| Formula | Case | Theory | Remark | Isotropic part of the ¹⁷O hyperfine tensor [MHz] | Electron–nuclear dipolar coupling constant T for ¹⁷O (A∥ = A_iso + 2T) [MHz] |
|---|---|---|---|---|---|
| corundum (Al2O3) | Cu interstitial defect paired with a substitutional N impurity at the O site, charge +3, spin 3/2, about C1 symmetry, nucleus: O with 4 Al at 1.89 to 2.17 Å and 1 Cu at 1.93 Å, 2.75 Å from the atom with the most spin | r2SCAN on HSE06 geometries | in a test radical the isotropic part was over 25% off the all-electron value | -16.9 | -9.44 |